Q: What does hybrid DFT (HSE06) give for MgCdZnP2 in P3m1?
A: The highest vibration at Γ, without the longitudinal shift, in HSE06 is 315 cm⁻¹, the strength of the strongest infrared line in HSE06 is 1714 km/mol per formula unit, the strength per volume of all the infrared lines in HSE06 is 27.92 km/mol per Å³, the share of the strongest infrared line in the strength of all, in HSE06 is 61 % and the frequency of the strongest infrared line in HSE06 is 276 cm⁻¹.

Task: estimate the r2SCAN+rVV10 result for Al3Ge10P3 in Pmm2.
Answer: volume 22 Å³/atom

Task: estimate the DFT (r2SCAN) result for the (101) surface of Y3Pt3InSb2 in Imm2.
Answer: surface energy 1.2 J/m2

Task: estimate the DFT (r2SCAN) result for Sc6WO12 in R-3.
Answer: volume 15 Å³/atom

Task: estimate the r2SCAN+U result for CuMg2O3 in Immm.
Answer: density 4.74 g/cm³ and energy above competing phases 66 meV/atom

Task: estimate the DFT (r2SCAN) result for a (10-16)-oriented surface of 4H-SiC (remark: may be polar).
Answer: surface energy 3.5 J/m2
In the lab, SiC (phase not stated) shows a mean surface energy of 2.8 J/m² (ceramic).

Q: What does DFT (r2SCAN) give for a (110)-oriented surface of NaSrCdAlS4 in Pc?
A: The surface energy is 0.4 J/m2.

Task: estimate the DFT (r2SCAN) result for BaOs2Ir2B4 in P-4.
Answer: volume 13 Å³/atom

Q: What does r2SCAN+rVV10 give for AuSi2P3 in Cc?
A: The shear modulus is 54 GPa and the Young's modulus is 138 GPa.

Task: estimate the DFT (r2SCAN) result for the (10-13) surface of Hf2Zr3B10 in P6/mmm.
Answer: surface energy 3.5 J/m2

Task: estimate the DFT (r2SCAN) result for Sn3Ge5Si2O20 in Cmm2.
Answer: shear modulus 137 GPa and Young's modulus 347 GPa

Task: estimate the Meep, on r2SCAN result for CsBa2Pd2Si15 in Imma.
Answer: wire-grid extinction ratio at 365 nm 43.2 dB and wire-grid transmittance at 365 nm 62 %

Q: What does Boltzmann equation in r2SCAN give for Li2CuTaS4 in P-42m (temperature: 300)?
A: The mean lattice thermal conductivity at 300 K by the Boltzmann equation in r2SCAN is 4.27 W/(m K), the lattice thermal conductivity in r2SCAN at 300 K in the worst direction is 2.50 W/(m K), the ratio of the lattice thermal conductivity in r2SCAN at 300 K in the best direction to that in the worst is 3.1, the mean width of the phonons, as a share of their frequency, in r2SCAN at 300 K is 5.2 % and the share of the lattice thermal conductivity that is tunnelling between modes at 300 K by the Boltzmann equation in r2SCAN is 3.32 %.

Q: What does MPB, on r2SCAN with the gap of HSE06 give for BaPbTi2O6 in R3m?
A: The least pitch of two waveguides at 532 nm is 633 nm.

Q: What does r2SCAN+rVV10 give for ordered ZnGa0.5Al0.5 in R3m?
A: The cohesive energy is 2.47 eV/atom and the states at Fermi level is 0.275 per eV per atom.

Q: What does r2SCAN, from the optical spectrum give for Zn4AlO5 in I-4?
A: The plasma energy of the free electrons is 3.52 eV.

Task: estimate the r2SCAN, of the electrons alone, at long wavelengths result for KTlRe2O8 in P1.
Answer: birefringence 0.021 and refractive index 1.737

Q: What does DFT (r2SCAN) give for ZnGaPS in R3m (temperature: 300, grain: 20)?
A: The lattice thermal conductivity in its best direction at 300 K by the Boltzmann equation in r2SCAN is 32.49 W/(m K), the mean lattice thermal conductivity with one isotope of each element at 300 K by the Boltzmann equation in r2SCAN is 32.08 W/(m K), the share of the heat-carrying phonons' scattering that is by four-phonon collisions at 300 K by the Boltzmann equation in r2SCAN is 10.3 %, the free path beyond which half of the heat is carried at 300 K by the Boltzmann equation in r2SCAN is 394.5 nm, the lattice thermal conductivity along a at 300 K by the Boltzmann equation in r2SCAN is 29.70 W/(m K) and the lattice thermal conductivity along b at 300 K by the Boltzmann equation in r2SCAN is 29.70 W/(m K).

Q: What does DFT (r2SCAN) give for the (101) surface of LiSnSb in P4/nmm?
A: The surface energy is 0.3 J/m2.

Task: estimate the Boltzmann equation in r2SCAN result for Ba2Mg3F10 in C2/m (temperature: 300).
Answer: mean lattice thermal conductivity at 300 K by the Boltzmann equation in r2SCAN 1.72 W/(m K), lattice thermal conductivity in its worst direction at 300 K by the Boltzmann equation in r2SCAN 1.42 W/(m K), ratio of the best direction's lattice thermal conductivity to the worst's at 300 K by the Boltzmann equation in r2SCAN 1.34, mean width of the phonons, as a share of their frequency, in r2SCAN at 300 K 4.2 % and share of the lattice thermal conductivity that is tunnelling between modes at 300 K by the Boltzmann equation in r2SCAN 39.00 %

Q: What does DFT (r2SCAN) give for Mn4FeGe3 in P-31m?
A: The volume is 14 Å³/atom.

Task: estimate the AMSET (r2SCAN's bands fitted to HSE06's, with spin-orbit coupling) result for ordered GeSe0.5S0.5 in Pmc2_1.
Answer: mobility of electrons at 300 K by AMSET 140 cm²/(V s), peak power factor with electrons at 300 K by AMSET 24.6 μW/(cm K²), Seebeck coefficient with 10¹⁹ electrons per cm³ at 300 K by AMSET -224 μV/K, peak figure of merit with electrons at 300 K for an assumed lattice 0.39, mobility of electrons at 300 K by AMSET along the second-best axis 34 cm²/(V s) and rate at which polar phonons scatter electrons in the pure crystal at 300 K 42.2 per ps

Q: What does hybrid DFT (HSE06) give for MgSi10C10 in R3m?
A: The calculated least direct gap is 3.53 eV, the density is 3.20 g/cm³ and the energy above competing phases is 27 meV/atom.

Task: estimate the Boltzmann equation in r2SCAN, with K's mass set to 85.5 result for KIrO2 in P6_3/mmc (temperature: 300, mass of: K, mass: 85.5).
Answer: share of the lattice thermal conductivity that is tunnelling between modes at 300 K by the Boltzmann equation in r2SCAN, with one element's mass changed 0.33 %, share of the heat-carrying phonons' scattering that is by four-phonon collisions at 300 K by the Boltzmann equation in r2SCAN, with one element's mass changed 12.8 %, free path beyond which half of the heat is carried at 300 K by the Boltzmann equation in r2SCAN, with one element's mass changed 64.0 nm, lattice thermal conductivity along a at 300 K by the Boltzmann equation in r2SCAN, with one element's mass changed 52.83 W/(m K), lattice thermal conductivity along b at 300 K by the Boltzmann equation in r2SCAN, with one element's mass changed 52.83 W/(m K) and lattice thermal conductivity along c at 300 K by the Boltzmann equation in r2SCAN, with one element's mass changed 6.89 W/(m K)

Task: estimate the DFT (r2SCAN) result for a (001)-oriented surface of LaLu3Te6 in C2/m.
Answer: surface energy 0.5 J/m2

Q: What does DFT (r2SCAN) give for K2YScO4 in R-3m (temperature: 300)?
A: The lattice thermal conductivity in its best direction at 300 K by the Boltzmann equation in r2SCAN is 7.29 W/(m K), the mean lattice thermal conductivity with one isotope of each element at 300 K by the Boltzmann equation in r2SCAN is 5.95 W/(m K), the share of the heat-carrying phonons' scattering that is by four-phonon collisions at 300 K by the Boltzmann equation in r2SCAN is 10.8 %, the free path beyond which half of the heat is carried at 300 K by the Boltzmann equation in r2SCAN is 12.3 nm, the lattice thermal conductivity along a at 300 K by the Boltzmann equation in r2SCAN is 7.29 W/(m K) and the lattice thermal conductivity along b at 300 K by the Boltzmann equation in r2SCAN is 7.29 W/(m K).

Q: What does DFT (r2SCAN) give for Ti7Cd3C4 in R-3m?
A: The formation energy is -0.7 eV/atom.

Task: estimate the DFT (r2SCAN) result for YMg5Pd in Cmcm.
Answer: volume 22 Å³/atom

Task: estimate the r2SCANh result for CaMo2O7 in P2_1.
Answer: calculated least direct gap 4.96 eV, calculated band gap with spin-orbit coupling 4.93 eV, density 3.09 g/cm³ and energy above competing phases 96 meV/atom

Q: What does DFT (r2SCAN) give for YBiO2Se in Cmcm?
A: The formation energy is -2.2 eV/atom.

Task: estimate the DFT (r2SCAN) result for a (110)-oriented surface of Li3Hg in Pm-3m.
Answer: work function 2.7 eV

Task: estimate the DFT (r2SCAN) result for Cu2CoAlO4 in P-3m1.
Answer: bulk modulus 197 GPa